With HSE06 hybrid DFT, we obtain for an N atom (bonded to 2 Si at 1.69 to 1.72 Å and 1 Ga at 1.91 Å; 0.9 Å into the amorphous Si3N4 from the interface) in a stack of Si3N4 on (1-100) GaN (remark: one small model of the interface) an IAO partial charge on N in the ground state of -1.06 e.
With harmonic transition-state theory on optB88-vdW//rev-vdW-DF2, we obtain for the reaction Rh(acac)(CO)2* + O* → Rh(CH3C(O)CHC(CH2)O)(CO)2* + OH* on Rh(211) (acac: acetylacetonate) (remark: the same calculation in rev-vdW-DF2 missed its lab check on barriers) a log10(kf/s⁻¹) at 200 °C, per site at unit coverages of -1.4, a log10(kf/s⁻¹) at 300 °C, per site at unit coverages of 1.0, a log10(kf/s⁻¹) at 400 °C, per site at unit coverages of 2.7 and a log10(k_rev/s⁻¹) at 300 °C, per site at unit coverages of -1.1.
With HSE06 hybrid DFT, we obtain for a substitutional Fe impurity at the Sn site (Fe_Sn) in rutile SnO2 (P42/mnm) (charge +1, spin 3/2, about D2h symmetry, nucleus: Sn with 6 O at 2.06 to 2.09 Å, 5.86 Å from the atom with the most spin, mean of 4 alike) (remark: the ground state is unsure) a spin density integrated over the atom's Voronoi cell of 0.000 electrons.
With r2SCAN+rVV10//rev-vdW-DF2, we obtain for CH3N(C)CH2 on the Al/Co-terminated (110) surface of CoAl (remark: the same calculation in rev-vdW-DF2 missed its lab check; the slab's lower magnetic state isn't used) a ΔEf (vs. CH4(g), NH3(g), H2(g)) of 3.37 eV.